Computed values

Formula  Symmetry  System  Theory  Computed band gap [eV]  lab value
rhombohedral ordered Cd$_{0.8}$Zn$_{0.2}$S  R3m  -  hybrid DFT (HSE06)  2.23  -
triclinic OsPt$_{3}$Sb$_{3}$As$_{3}$Te$_{2}$  P1  -  r2SCAN+rVV10  0.00  -
tetragonal Lu$_{2}$Be$_{2}$SiO$_{7}$  P$\bar{4}$2$_{1}$m  -  G0W0 with spin-orbit coupling  7.65  -
triclinic NiNb$_{3}$F$_{18}$  P$\bar{1}$  -  hybrid DFT (HSE06)  3.30  -
Pt2Sc2O7  Imma  -  TASK  1.88  -
Li31MnO8Cl16  P4mm  -  hybrid DFT (HSE06)  1.53  -
Mg5Ga6O14  Cmc21  -  hybrid DFT (HSE06)  4.44  -
orthorhombic copper(II) niobate (CuNb$_{2}$O$_{6}$)  Pbcn  -  DFT (r2SCAN)  1.45  CuNb2O6 (phase not stated): band gap 1.9 eV (powder, p-type, solution combustion synthesis, calcined at 600 C)
orthorhombic RbVN$_{2}$  Pbca  -  hybrid DFT (HSE06)  1.47  -
CuInMo2O8  C2/m  -  DFT (r2SCAN)  1.54  -
CuZn2AlS4  I-42m  -  DFT (r2SCAN)  2.20  -
triclinic Sb$_{3}$AsS$_{4}$Br$_{4}$  P1  -  hybrid DFT (HSE06)  2.42  -
Sn7Ge15IrO44(AsO4)  P1  no spin  r2SCANh  1.94  -
monoclinic Rb$_{3}$Sc$_{3}$PoSe$_{5}$  Cm  -  hybrid DFT (HSE06)  2.07  -
Ba4Sr5Mn8TiO27  R-3m  -  hybrid DFT (HSE06)  3.55  -
tetragonal Li$_{2}$MnSnO$_{4}$  P4$_{1}$  -  r2SCAN+U  2.13  -
Lu2Sc2GaAl3O12  P-1  -  hybrid DFT (HSE06)  6.77  -
cubic Ge$_{2}$ClF$_{3}$  P2$_{1}$3  -  DFT (r2SCAN)  4.24  -
TlScSiSeS3  P21  start: r²SCAN  GW (G0W0@r2SCAN)  3.48  -
Ba3PbBi4O12  P1  -  hybrid DFT (HSE06)  0.78  -
monoclinic Si$_{9}$O$_{17}$Te  P2$_{1}$  -  hybrid DFT (HSE06)  4.22  -
tetragonal NaCaReO$_{5}$  P4/nmm  -  hybrid DFT (HSE06)  3.23  -
tetragonal NaPd$_{4}$  I4/m  -  DFT (r2SCAN)  0.00  -
BiTeOF7  P-1  -  HSEsol  5.44  -
rhombohedral magnesium gallium oxide (MgGa$_{2}$O$_{4}$)  R$\bar{3}$  -  hybrid DFT (HSE06)  4.63  -
rhombohedral Zn$_{15}$Sn$_{16}$GeO$_{48}$  R3  -  r2SCANh  1.23  -
triclinic MoSeCl  P$\bar{1}$  -  hybrid DFT (HSE06)  1.39  -
tetragonal SrMgC$_{4}$  P4$_{2}$/nnm  -  hybrid DFT (HSE06)  4.40  -
cubic Ba$_{4}$Nb$_{6}$O$_{19}$  I23  -  hybrid DFT (HSE06)  2.63  -
HfAs2  Pnma  -  DFT (r2SCAN)  0.00  -
trigonal Ba$_{24}$Ir(BO$_{3}$)$_{8}$P$_{7}$  P3m1  -  DFT (r2SCAN)  1.45  -
monoclinic Y$_{4}$NiO$_{7}$  C2/m  -  hybrid DFT (HSE06)  2.96  -